We ran DFT (r2SCAN) on a tetragonal thorium molybdate(102) slab (space group P4/mcc, No. 124) and found that its E_surf is 0.29 J/m2. When orthorhombic Ca5YGe3 (space group Cccm, No. 66) is calculated with DFT (r2SCAN), the shear modulus G is 27 GPa and the elastic modulus (E) is 67 GPa. We ran rev-vdW-DF2 on triclinic GeC11F24 (space group P1, No. 1) (non-spin-polarized) and found that its mass density is 2.20 g/cc. When tetragonal SrAg2GeS4 (space group I-42m, No. 121) is calculated with HSE06 with spin-orbit coupling where it matters, averaged at 300 K, over all directions, the average hole effective mass (HSE06) is 0.47 m_0. When a cubic thallium tantalum selenide(100) slab (space group I-43m, No. 217) is calculated with r2SCAN+rVV10, the E_surf is 0.30 J/m2. When tetragonal Zr2TiGeO8 (space group I-4, No. 82) is calculated with DFT (r2SCAN), the atomic volume is 10.6 Å³/atom. When hexagonal ScZrNi6 (space group P-6m2, No. 187) is calculated with DFT (r2SCAN) (remark: the magnetic order is undecided), the net spin moment is 0.06 μB per atom. When trigonal NaSc2Ti4Nb4N11 (space group P-3m1, No. 164) is calculated with DFT (r2SCAN), the net spin moment is 0.00 μB per atom. As measured, GeO2 (rutile type, P42/mnm) has a bulk modulus of 250 GPa. When GeO2 (space group Pbca) is calculated with r2SCAN+rVV10, the bulk elastic modulus is 235 GPa. We ran DFT (r2SCAN) on monoclinic Tl3TeO3F3 (space group Cm, No. 8) and found that its net spin moment is 0.00 μB per atom. When tetragonal B9C3N8 (space group P-4m2, No. 115) is calculated with DFT (r2SCAN), the bulk elastic modulus is 387 GPa. We ran r2SCAN+rVV10 on tetragonal Ga2GeTe (space group P-4m2, No. 115) and found that its atomic volume is 26.1 Å³/atom. We ran r2SCAN+rVV10 on an orthorhombic CuAsS2(001) slab (space group Pnma, No. 62) and found that its VBM depth below vacuum is 4.73 eV. We ran r2SCAN+rVV10 on trigonal gold (space group P-3, No. 147) and found that its formation energy is 0.03 eV/atom. When a trigonal Ra2N(01-11) slab (space group P-3m1, No. 164) is calculated with r2SCAN+D4, the E_vac − EF is 2.04 eV. When orthorhombic ZrSnS3 (space group Pnma, No. 62) is calculated with r2SCAN+rVV10, the shear modulus G is 20 GPa and the elastic modulus (E) is 51 GPa. We ran DD-r2SCANH with spin-orbit coupling on monoclinic AgCdInSe3 (space group Cm, No. 8) and found that its computed electronic band gap is 0.83 eV. When a tetragonal TiFe4Co4(411) slab (space group I4/mmm, No. 139) is calculated with DFT (r2SCAN), the E_vac − EF is 4.35 eV. When interstitial H in Cs4Nb4Mo3O14 (space group P-6) is calculated with r2SCAN, against HSE06's band edges, the donor level below the CBM is 1.41 eV, the acceptor ionization energy ΔEA from the valence band edge is 0.36 eV, the deepest defect transition level, from the nearer of the VBM and CBM is 0.36 eV and the formation energy of interstitial H⁺ with the Fermi level at the valence band maximum is 2.04 eV. When MnCoPt2 (space group P2/m) is calculated with DFT (r2SCAN), the shear modulus G is 88 GPa and the elastic modulus (E) is 228 GPa. When La3BiSe3 (space group R3c) is calculated with r2SCAN+rVV10, the shear modulus G is 34 GPa and the elastic modulus (E) is 86 GPa. We ran hybrid DFT (HSE06) on monoclinic Rb8WMo8Sb6TeO48 (space group C2, No. 5) and found that its computed energy gap including spin-orbit interaction is 1.62 eV. We ran DFT (LDA) on a monoclinic CsHf2Te3Se(12-2) slab (space group P21/m, No. 11) and found that its E_vac − EF is 3.61 eV. We ran DFT (r2SCAN) on a tetragonal ZnRuN2(111) slab (space group I-42d, No. 122) and found that its E_surf is 1.19 J/m2.